{"formula": "CsMnPdF5", "sg": "#74", "xc": "r2SCAN meta-GGA", "maximum local spin moment [Bohr magnetons]": 4.560}
{"formula": "SnSi5Ge6", "sg": "Pmm2", "case": "-1.5% uniaxial strain along [100], other dimensions held", "xc": "DFT (PBEsol)", "avg. NN distance r_NN [Å]": 2.402, "shortest Ge–neighbor distance in the first coordination shell [Å]": 2.377, "longest Ge bond length in the first coordination shell [Å]": 2.602}
{"formula": "HfSnSeS3", "case": "atomically thin sheet, -0.8% in-plane uniaxial strain perpendicular to the shortest lattice vector", "xc": "revPBE", "IP [eV]": 6.31}
{"formula": "ordered Ge0.625Si0.375", "sg": "#8", "case": "biaxial ε_∥ = -1.5%, (001) plane", "xc": "GFN1-xTB (tight binding)", "calculated bandgap [eV]": 0.00}
{"formula": "ScCu2InO4", "sg": "#12", "case": "under uniaxial strain of +1.5% in the [001] direction", "xc": "PET-OMAD-S+D3(BJ) (machine-learned potential)", "average volume per atom [Å³ per atom]": 13.0}
{"formula": "HfTiZr2O8", "sg": "#111", "case": "under uniaxial strain of -3% in the [001] direction", "xc": "DFT-LDA", "calculated lowest direct band-gap energy E_dir [eV]": 3.349}
{"formula": "Hf3SnO8", "sg": "#123", "xc": "DFT (PBE)", "m_h* (harmonic average over directions) [m0]": 0.875}
{"formula": "SnGe2SeTe2", "sg": "#164", "xc": "DFT-LDA", "average volume per atom [Å³ per atom]": 25.5}
{"formula": "ordered Ge0.5Si0.5O2", "sg": "#5", "case": "under uniaxial strain of +4.5% in the [001] direction", "xc": "DFT (PBEsol)", "strain energy [meV per atom]": 0.212, "uniaxial stress (+ tensile, − compressive) [GPa]": -0.201}
{"formula": "WMoS3Se", "sg": "#156", "case": "biaxial ε_∥ = -1.2%, (0001) plane", "xc": "r²SCAN+D3(BJ)", "average volume per atom [Å³ per atom]": 18.2}
{"formula": "Al2NP", "sg": "#156", "case": "+1% biaxial strain in (0001), no Poisson relaxation", "xc": "DFT (PBEsol)", "avg. NN distance r_NN [Å]": 2.034, "shortest N–neighbor distance in the first coordination shell [Å]": 1.902, "longest N bond length in the first coordination shell [Å]": 2.070}
{"formula": "alpha-copper indium selenide", "xc": "PBE+D2", "remark": "doubtful: it includes the strain energy of another functional's geometry", "ΔE_f [eV per atom]": -0.29, "measured": "formation enthalpy = -200 kJ/mol"}
{"formula": "ordered Ga0.5Al0.5P", "sg": "#160", "xc": "MACE-MPA-0 (machine-learned potential)", "average volume per atom [Å³ per atom]": 20.8}
{"formula": "B2NSb", "sg": "#156", "xc": "r2SCAN meta-GGA", "DOS at the Fermi level [states/eV per atom]": 0.205, "average band velocity magnitude at E_F [10⁵ m/s]": 3.699}
{"formula": "gallium orthophosphate (GaPO4)", "sg": "#82", "xc": "GLLB-SC", "remark": "doubtful", "m_h* (harmonic average over directions) [m0]": 5.779}
{"formula": "Hf2ZrTiS8", "sg": "#25", "case": "pressure: 4.5 GPa", "xc": "LAK", "calculated lowest direct band-gap energy E_dir [eV]": 1.010}
{"formula": "ZrW", "sg": "#65", "xc": "PET-OMat-S (machine-learned potential)", "isotropic shear modulus μ (Hill approximation) [GPa]": 23.94, "Young's modulus (Voigt–Reuss–Hill average) [GPa]": 68.33, "Poisson's ratio (Voigt–Reuss–Hill average)": 0.427, "polycrystalline longitudinal sound velocity [km s⁻¹]": 3.919, "transverse acoustic velocity v_T in polycrystalline form [km s⁻¹]": 1.397, "Debye temperature from elastic wave velocities [K]": 178.3}
{"formula": "Ba2TiSnO6", "sg": "#225", "xc": "rigid-ion Morse (force field)", "remark": "without LO-TO splitting", "highest-frequency Γ mode without LO–TO splitting [cm-1]": 797}
{"formula": "FeCo3", "sg": "#221", "xc": "MEAM (force field)", "average volume per atom [Å³ per atom]": 11.3}
{"formula": "In4Te2SeS", "sg": "P3m1", "case": "-1.5% biaxial strain in the (0001) plane", "xc": "CHGNet 0.3.0+D3(BJ) (machine-learned potential)", "remark": "doubtful: it relaxed to a cell whose proportions differ from the given one's by over 8%", "strain energy [meV per atom]": 1.092, "mean in-plane normal stress in the tension-positive convention [GPa]": -0.353}
{"formula": "TlCl", "sg": "Fm-3m", "case": "+2.25% uniaxial strain along [001]", "xc": "DFT (PBE)", "strain energy [meV per atom]": 1.526, "uniaxial stress (+ tensile, − compressive) [GPa]": 0.647}
{"formula": "MgHgZn2O4", "sg": "#156", "xc": "PBEsol+D3(BJ)", "calculated bandgap [eV]": 0.00}
{"formula": "Fe5Co", "sg": "P-3m1", "case": "-0.8% biaxial strain in the (0001) plane", "xc": "DFT (PBE)", "a-axis lattice constant [Å]": 2.466, "cell parameter along the c axis [Å]": 12.30, "crystallographic density D_x [g/cc]": 8.670, "avg. NN distance r_NN [Å]": 2.455, "shortest Fe–neighbor distance in the first coordination shell [Å]": 2.444, "longest Fe bond length in the first coordination shell [Å]": 2.543}
{"formula": "orthorhombic tin(II) selenide", "sg": "#62", "xc": "rVV10", "isotropic shear modulus μ (Hill approximation) [GPa]": 15.52, "Young's modulus (Voigt–Reuss–Hill average) [GPa]": 39.60, "Poisson's ratio (Voigt–Reuss–Hill average)": 0.276, "measured": "shear modulus = 16 GPa (α), Young's modulus = 39 GPa (α), Poisson's ratio = 0.22 (α)"}